DFT results

tetragonal Zn2SnGeP4 (No. 82) | PET-OMAD-S (machine-learned potential) | GH 40.90 GPa | isotropic Young's modulus in the Voigt–Reuss–Hill (VRH) scheme 103.8 GPa | C11 110.6 GPa | C12 57.26 GPa | C13 56.93 GPa | C33 112.5 GPa
tetragonal Ba2PdAg3Sb4 (No. 115), H_i⁰, 30-atom host supercell | HSE06 hybrid DFT (remark: doubtful) | electronic DOS in a window of about ±0.4 eV centered on the Fermi energy 0.306 states/eV per atom
monoclinic In3Al2P5 (No. 12) | r2SCAN meta-GGA | Debye temperature ΘD from the average sound velocity 383.0 K
orthorhombic Mg4Ce2PtCu (No. 38) | HSE06 hybrid DFT | electronic DOS in a window of about ±0.4 eV centered on the Fermi energy 0.439 states/eV per atom | spin polarization P close to the Fermi level 2.88 % | maximum spin magnetic moment on a single atom 1.002 μB
La2ZnCrO6 (R-3), (11-20) surface, 11.1 Å film | HLE16 | maximum spin magnetic moment on a single atom 3.159 μB
Pd6CuAs (I4/mmm) | DFT (PBEsol) | average volume per atom 14.2 Å^3/atom
layered hexagonal MgMoN2, Ga_Mo, dopant: Ga, 12.5% | HLE17 | calculated widest band gap in the vicinity of the Fermi level 0.291 eV | calculated ε(lowest unoccupied) − ε(highest occupied) 0.000 eV
monoclinic GeSiO4 (No. 14), V_Ge⁰, 36-atom host supercell | DFT (PBEsol) (remark: doubtful: the moment doesn't fit the electron count, so bands are partly filled on this k-mesh) | calculated widest band gap in the vicinity of the Fermi level 2.992 eV | calculated ε(lowest unoccupied) − ε(highest occupied) 0.000 eV
monoclinic Zr2Nb2WC5 (No. 8), Lu_Zr (site 2 of 2), 1 of 6 replaced | DFT (PBEsol) | electronic DOS in a window of about ±0.4 eV centered on the Fermi energy 0.309 states/eV per atom
orthorhombic YPdGe2 (No. 63), (001) surface plane, film 8.5 angstroms in thickness | HSE06 hybrid DFT (remark: doubtful: it includes the strain energy of another functional's geometry) | surface energy γ 0.92 J/m^2
CaPdBi, (110) film, about 7 Å thick, with La for the outermost Ca | HSE06 hybrid DFT | electronic DOS in a window of about ±0.2 eV centered on the Fermi energy 0.511 states/eV per atom
hexagonal Pt5Al (No. 189) | HSE06 hybrid DFT | calculated bandgap energy 0.00 eV